Crystal & Space group & System & Method & out-of-plane strain normal to (0001) [%] \\
\hline
AgIn & R-3m, No. 166 & under biaxial strain of +3% in the (0001) plane & GGA-PBEsol & -2.391 \\
ordered SnReS3.5Se0.5 & P3m1, No. 156 & under biaxial strain of -1% in the (0001) plane & PBE+D3(BJ) & 0.356 \\
Ge2SbGaTe5 & P3m1 & -2.4% biaxial strain in the (0001) plane & rev-vdW-DF2 & 2.523 \\
CaY2CrO6 & R-3, No. 148 & under biaxial strain of -2% in the (0001) plane & GGA-PBEsol & 1.152 \\
Ti2CN & R-3m & +2% biaxial strain in the (0001) plane & GGA-PBEsol & -1.127 \\
ordered AlAs0.75Sb0.25 & R3m, No. 160 & under biaxial strain of -1% in the (0001) plane & GGA-PBE & 0.499 \\
TlBiSe2 & R-3m, No. 166 & under biaxial strain of -2.4% in the (0001) plane & GGA-PBEsol & 2.763 \\
CdGa2SnO6 & P-3m1 & +2% biaxial strain in the (0001) plane & PBE+D3(BJ) & -5.204 \\
Hf3Zr2C2N3 & R3m & -1.6% biaxial strain in the (0001) plane & GGA-PBE & 1.044 \\
PtMoTe4 & P-6m2 & +2% biaxial strain in the (0001) plane & rev-vdW-DF2 & -1.953 \\
ordered In0.6Ga0.4Sb & R3m, No. 160 & under biaxial strain of -0.75% in the (0001) plane & GGA-PBEsol & 0.443 \\
Ti8C5 & R-3m & -2.4% biaxial strain in the (0001) plane & GGA-PBE & 1.323 \\
1T-PtSe2 & P-3m1 & +0.8% biaxial strain in the (0001) plane & PBE+D3(BJ) & -1.097 \\
AlBNP & P-6m2, No. 187 & under biaxial strain of +1.5% in the (0001) plane & PBE+D3(BJ) & -0.469 \\
Mg3ZnSi2O8 & R-3m & +0.8% biaxial strain in the (0001) plane & GGA-PBE & -0.468 \\
ordered Ga0.6Al0.4As0.8Sb0.2 & R3m, No. 160 & under biaxial strain of +2.4% in the (0001) plane & GGA-PBEsol & -1.144 \\